r²SCAN+rVV10 gives Pt3 Se4 Tl2 (P2/m, monoclinic) a density of 10.34 g/cm³, an energy above competing phases of 76 meV/atom and a cohesive energy of 4.15 eV/atom.
r²SCAN gives Al1 Cu1 P4 Si2 (I-4, tetragonal) (NSP calculation) a density of 3.04 g/cm³ and a cohesive energy of 4.20 eV/atom.
GGA-PBEsol predicts that Ag1 In1 Te4 Tl4 (I222, orthorhombic) has a density of 7.67 g/cm³.
r²SCAN gives Al6 Fe1 (Cmcm, orthorhombic) a density of 3.52 g/cm³, an energy above competing phases of 1 meV/atom, a cohesive energy of 3.87 eV/atom and a states at Fermi level of 0.33 per eV per atom. Experiment gives it a density of 3.45 g/cm³ (orthorhombic).